Computed values

Task: estimate the PET-OMat-S (machine-learned potential) result for Ga4PAs2Sb (space group R3m).
Answer: bulk modulus K 56 GPa

Task: estimate the HSE06+D3(BJ) result for Ga$_2$Te$_4$S (space group C2/m).
Answer: bulk modulus K 29 GPa

Q: What does PET-OMat-S (machine-learned potential) give for HfNbMo$_2$ (space group Pm)?
A: The bulk modulus K is 176 GPa.

Q: What does SevenNet-0+D3(BJ) (machine-learned potential) give for TlRbHgTe (space group F$\bar{4}$3m)?
A: The bulk modulus K is 24 GPa.

Task: estimate the AM05 result for HfRe (space group Pm$\bar{3}$m).
Answer: bulk modulus K 224 GPa

Q: What does DFT-PBEsol give for Ti$_2$MoAu (space group Fm$\bar{3}$m)?
A: The bulk modulus K is 185 GPa.

Q: What does PET-OMat-S (machine-learned potential) give for Lu$_4$Au$_3$Li (space group P4/mmm)?
A: The bulk modulus K is 62 GPa.

Task: estimate the MACE-MPA-0 (machine-learned potential) result for Bi$_3$Sb$_3$WO$_{12}$ (space group R3).
Answer: bulk modulus K 31 GPa